Calculated properties

* wurtzite GaN (space group P63mc), H interstitial adjacent to N-site O, net spin 1 μB at charge +1 and 0 μB at charge 0, in a metastable form at charge 0: HISS (remark: one charge is never the lowest (negative U); the pair isn't bound at some charges; such barriers missed their lab check, and real ones can be far lower) classical electron trapping barrier from configuration-coordinate potential energy curves, defect charge +1 before capture 0.03 eV, Marcus activation energy for electron capture by the defect in charge state +1 0.03 eV, classical barrier to hole trapping by the defect in charge state 0, from configuration-coordinate curves 2.27 eV, hole capture barrier from Marcus theory (initial charge state 0) 1.61 eV
* α-Al2O3 (space group R-3c), Al-site Ag, net spin 0 μB at charge +2 and 1 μB at charge +1: r2SCAN meta-GGA (remark: the carrier changes its orbital on the way; such barriers missed their lab check, and real ones can be far lower) classical barrier to hole trapping by the defect in charge state +1, from configuration-coordinate curves 0.07 eV, hole capture barrier from Marcus theory (initial charge state +1) 0.07 eV
* hafnium zirconium oxide HfZrO4 (space group Pc), vacancy on the O sublattice adjacent to Hf-site Ga, on the O site with 2 Hf + 1 Zr neighbours at a mean 2.11 Å, net spin 0 μB at charge -1 and 1 μB at charge -2: DD-r2SCAN (remark: such barriers missed their lab check, and real ones can be far lower) classical electron trapping barrier from configuration-coordinate potential energy curves, defect charge -1 before capture 0.00 eV, Marcus activation energy for electron capture by the defect in charge state -1 0.00 eV
* beta-Ga2O3 (space group C2/m), H interstitial adjacent to O-site C, on the O site with 3 Ga neighbours at a mean 1.91 Å, net spin 1 μB at charge 0 and 0 μB at charge -1: HISS (remark: one charge is never the lowest (negative U); such barriers missed their lab check, and real ones can be far lower) classical electron trapping barrier from configuration-coordinate potential energy curves, defect charge 0 before capture 0.19 eV, Marcus activation energy for electron capture by the defect in charge state 0 0.20 eV
* diamond-cubic Ge (space group Fd-3m), S-vacancy complex, net spin 0 μB at charge 0 and 1 μB at charge -1: HSE06 hybrid DFT (remark: the spin is unsure; depends on the cell's size; from an extrapolated curve; such barriers missed their lab check, and real ones can be far lower) classical electron trapping barrier from configuration-coordinate potential energy curves, defect charge 0 before capture 0.40 eV
* monoclinic ZrO2 (space group P21/c), interstitial C, net spin 1 μB at charge -3 and 0 μB at charge -4, in a metastable form at charge -3: DD-r2SCAN (remark: one charge is never the lowest (negative U); the same atoms are lower as another defect; such barriers missed their lab check, and real ones can be far lower) classical electron trapping barrier from configuration-coordinate potential energy curves, defect charge -3 before capture 0.22 eV, Marcus activation energy for electron capture by the defect in charge state -3 0.11 eV
* monoclinic HfO2 (space group P21/c), vacancy of Hf next to a vacancy of O, on the O site with 3 Hf neighbours at a mean 2.08 Å, net spin 0 μB at charge 0 and 1 μB at charge -1, in a metastable form at charge 0: DD-r2SCAN (remark: a lower electronic state was found; one charge is never the lowest (negative U); the carrier changes its orbital on the way; one vibration describes it poorly; the host also self-traps holes; such barriers missed their lab check, and real ones can be far lower) classical barrier to hole trapping by the defect in charge state -1, from configuration-coordinate curves 0.51 eV, hole capture barrier from Marcus theory (initial charge state -1) 0.18 eV
* zinc-blende GaAs (space group F-43m), N on As's site next to interstitial H, net spin 1 μB at charge 0 and 0 μB at charge -1, in a metastable form at charge 0: DD-r2SCAN (remark: one vibration describes it poorly; such barriers missed their lab check, and real ones can be far lower) classical electron trapping barrier from configuration-coordinate potential energy curves, defect charge 0 before capture 0.16 eV
* rutile GeO2 (space group P42/mnm), vanadium (V, which isn't a vacancy) on Ge's site, net spin 0 μB at charge +1 and 1 μB at charge 0: HISS (remark: such barriers missed their lab check, and real ones can be far lower) classical electron trapping barrier from configuration-coordinate potential energy curves, defect charge +1 before capture 1.36 eV, Marcus activation energy for electron capture by the defect in charge state +1 2.06 eV, classical barrier to hole trapping by the defect in charge state 0, from configuration-coordinate curves 0.01 eV, hole capture barrier from Marcus theory (initial charge state 0) 0.02 eV
* 4H-SiC (space group P63mc), Si on C's site next to interstitial O, on the quasi-cubic site of C, net spin 0 μB at charge +2 and 1 μB at charge +1, in a metastable form at charge +2: r2SCAN meta-GGA (remark: one charge is never the lowest (negative U); such barriers missed their lab check, and real ones can be far lower) classical barrier to hole trapping by the defect in charge state +1, from configuration-coordinate curves 0.02 eV, hole capture barrier from Marcus theory (initial charge state +1) 0.00 eV
* wurtzite BeO (space group P63mc), Be-site Li, net spin 2 μB at charge +1 and 1 μB at charge 0: HISS (remark: such barriers missed their lab check, and real ones can be far lower) classical barrier to hole trapping by the defect in charge state 0, from configuration-coordinate curves 0.13 eV
* rutile TiO2 (space group P42/mnm), Mo on Ti's site, net spin 1 μB at charge +1 and 2 μB at charge 0: HSE06 hybrid DFT (remark: depends on the cell's size; such barriers missed their lab check, and real ones can be far lower) classical electron trapping barrier from configuration-coordinate potential energy curves, defect charge +1 before capture 0.00 eV, Marcus activation energy for electron capture by the defect in charge state +1 0.00 eV
* cuprite Cu2O, H interstitial, net spin 1 μB at charge 0 and 0 μB at charge -1, in a metastable form at charge -1: HISS (remark: from an extrapolated curve; such barriers missed their lab check, and real ones can be far lower) classical barrier to hole trapping by the defect in charge state -1, from configuration-coordinate curves 2.48 eV
* diamond (C), O-vacancy complex, net spin 0 μB at charge +2 and 1 μB at charge +1: HSE06 hybrid DFT (remark: may be a broken-symmetry spin state; such barriers missed their lab check, and real ones can be far lower) classical barrier to hole trapping by the defect in charge state +1, from configuration-coordinate curves 0.09 eV, hole capture barrier from Marcus theory (initial charge state +1) 0.08 eV
* beta-Si3N4 (space group P63/m), P on Si's site next to interstitial O, net spin 1 μB at charge -2 and 0 μB at charge -3, in a metastable form at charge -2: DD-r2SCAN (remark: it has rearranged away from the named sites; one charge is never the lowest (negative U); from an extrapolated curve; such barriers missed their lab check, and real ones can be far lower) classical barrier to hole trapping by the defect in charge state -3, from configuration-coordinate curves 1.80 eV
* 2H-AlN, vacancy on the Al sublattice adjacent to Al-site Si, net spin 2 μB at charge 0 and 1 μB at charge -1: HSE06 hybrid DFT (remark: the carrier moves to other atoms on the way, and a lower barrier may exist; the carrier changes its orbital on the way; from an extrapolated curve; such barriers missed their lab check, and real ones can be far lower) classical barrier to hole trapping by the defect in charge state -1, from configuration-coordinate curves 1.40 eV
* low quartz (O2Si), Cu interstitial adjacent to O-site C, net spin 0 μB at charge +3 and 1 μB at charge +2, in a metastable form at charge +2: DD-r2SCAN (remark: the same atoms are lower as another defect; a lower electronic state was found; the pair isn't bound at some charges; an unsure charge correction; one vibration describes it poorly; such barriers missed their lab check, and real ones can be far lower) classical barrier to hole trapping by the defect in charge state +2, from configuration-coordinate curves 0.30 eV, hole capture barrier from Marcus theory (initial charge state +2) 0.11 eV
* sphalerite-type CdTe, Cd-site Mo, net spin 3 μB at charge +1 and 4 μB at charge 0: HSE06 hybrid DFT (remark: from an extrapolated curve; such barriers missed their lab check, and real ones can be far lower) classical electron trapping barrier from configuration-coordinate potential energy curves, defect charge +1 before capture 0.10 eV, classical barrier to hole trapping by the defect in charge state 0, from configuration-coordinate curves 0.27 eV
* indium gallium zinc oxide InGaZnO4 (space group P2/m), O self-interstitial adjacent to antisite Ga on the Zn sublattice, with its cations ordered, net spin 0 μB at charge +1 and 1 μB at charge 0, in a metastable form at charge +1: HSE06 hybrid DFT (remark: a lower electronic state was found; one charge is never the lowest (negative U); the pair isn't bound at some charges; one vibration describes it poorly; such barriers missed their lab check, and real ones can be far lower) classical barrier to hole trapping by the defect in charge state 0, from configuration-coordinate curves 0.12 eV
* wurtzite OZn, vacancy on the Zn sublattice adjacent to O-site N, net spin 2 μB at charge -1 and 1 μB at charge -2: r2SCAN meta-GGA (remark: one charge is never the lowest (negative U); from an extrapolated curve; such barriers missed their lab check, and real ones can be far lower) classical barrier to hole trapping by the defect in charge state -2, from configuration-coordinate curves 0.15 eV
* c-BN, B-site Mn, net spin 3 μB at charge +1 and 4 μB at charge 0, in a metastable form at charge +1: r2SCAN meta-GGA (remark: a lower electronic state was found; from an extrapolated curve; such barriers missed their lab check, and real ones can be far lower) classical barrier to hole trapping by the defect in charge state 0, from configuration-coordinate curves 0.42 eV
* c-In2O3, vacancy on the In sublattice adjacent to In-site Zn, on the In site with 6 O neighbours at a mean 2.18 Å and the In site with 6 O neighbours at a mean 2.19 Å, net spin 2 μB at charge 0 and 1 μB at charge -1: HSE06 hybrid DFT (remark: the carrier changes its orbital on the way; such barriers missed their lab check, and real ones can be far lower) classical electron trapping barrier from configuration-coordinate potential energy curves, defect charge 0 before capture 0.11 eV
* cubic O3Y2, O-site Cl, net spin 1 μB at charge 0 and 2 μB at charge -1: r2SCAN meta-GGA (remark: the carrier changes its orbital on the way; the host also self-traps holes; from an extrapolated curve; such barriers missed their lab check, and real ones can be far lower) classical barrier to hole trapping by the defect in charge state -1, from configuration-coordinate curves 2.10 eV, hole capture barrier from Marcus theory (initial charge state -1) 2.18 eV
* tetragonal rutile O2Sn, Sn-site Au, net spin 1 μB at charge 0 and 2 μB at charge -1: DD-r2SCAN (remark: the spin is unsure; from an extrapolated curve; such barriers missed their lab check, and real ones can be far lower) classical barrier to hole trapping by the defect in charge state -1, from configuration-coordinate curves 1.06 eV